Simulation summary

When the reaction O-H* + HfCp2Cl2 → O-Hf(C5H5)Cl2* + CpH (HfCp2Cl2 = dichlorobis(cyclopentadienyl)hafnium) at a full inhibitor layer of (dimethylamino)trimethylsilane (bound by SiMe3(NMe2) + H* → SiC3H9* + C2H7N; 2.5 per nm²) on a-HfO2 (6.7 OH/nm²) (1.19 nm² cell) is calculated with optB88-vdW//r2SCAN+rVV10 (remark: not checked against measurements; one patch of a glass that a learned potential made; other bonds change too), the ΔE, separated reactants → adsorbed products is 0.82 eV and the ΔE_r for non-interacting reactants going to non-interacting products is 0.63 eV.

When the reaction SiHI* → SiI* + H* on Si-terminated tetragonal WSi2(112) is calculated with r2SCAN+rVV10//rev-vdW-DF2 (remark: not checked against measurements), the ΔE_r (each adsorbed species calculated separately) is -0.23 eV.

When the reaction CCHCHCCHC* → CCHCHC* + CHC* on Ru(0001) precovered with 9.8 O per nm² (1.02 nm² cell) is calculated with RPBE//rev-vdW-DF2 (remark: not checked against measurements), the ΔE_r (each adsorbed species calculated separately) is 0.33 eV.

When CH3CH(CH3)NC(CH3)NC(CH3)CH3* → CH3CH(CH3)NC(CH3)NC(CH2)CH3* + H* on Al/Ni-terminated NiAl(110) is calculated with RPBE//rev-vdW-DF2 (remark: not checked against measurements), the ΔE_r (each adsorbed species calculated separately) is -0.07 eV.